First-principles data

Formula  Symmetry  System  Theory  Remark  Result
titanium (Ti)  P6₃/mmc  free-standing 1.78 nm thick (10-10) film, 14 atomic planes, both surfaces ending in Ti 0.85 Å above the adjacent plane as cut  PBEsol on rescaled r²SCAN geometries  functionals differ widely on its moments  largest atomic magnetic moment 0.26 μB; lowest atomic magnetic moment (negative if opposed to the largest) -0.02 μB; net sum of the atomic magnetic moments (per 14-atom cell) 0.84 μB
vanadium disilicide (VSi₂)  P6₂22  free-standing 1.17 nm diameter [2-1-10] nanowire, V₁₃Si₂₆ per period, 39 atoms in total  PBEsol on rescaled r²SCAN geometries  partly reconstructed from the ideal cut  largest atomic magnetic moment 1.18 μB; lowest atomic magnetic moment (negative if opposed to the largest) -0.04 μB; net sum of the atomic magnetic moments (per 39-atom cell) 1.03 μB
rhodium (Rh)  Fm3̄m  cleavage through a sheet of Y on Rh sites in the (111) plane, 4.0 Y atoms/nm² (1 per 4 primitive surface cells), charge-neutral supercell, cleaved between atomic layers 2.19 Å apart  DFT (r2SCAN)  r2SCAN probably overstates the clean faces' magnetism  largest atomic magnetic moment (at a rigid opening of 2.2 Å) 0.45 μB; largest atomic magnetic moment (rigidly separated, far apart) 0.48 μB
osmium monosilicide (OsSi)  Pm3̄m  free-standing 0.56 nm diameter [110] nanowire, Os₄Si₄ per period, 8 atoms in total  DFT (r2SCAN)  magnetic here, unlike the bulk, perhaps spuriously  largest atomic magnetic moment 0.61 μB; lowest atomic magnetic moment (negative if opposed to the largest) -0.01 μB; net sum of the atomic magnetic moments (per 8-atom cell) 2.30 μB
nickel (Ni)  Fm3̄m  free-standing 1.21 nm thick (100) film, 7-atomic-layer-thick film  DFT (PBEsol)  -  largest atomic magnetic moment 0.72 μB; lowest atomic magnetic moment (negative if opposed to the largest) 0.61 μB; net sum of the atomic magnetic moments (per 7-atom cell) 4.63 μB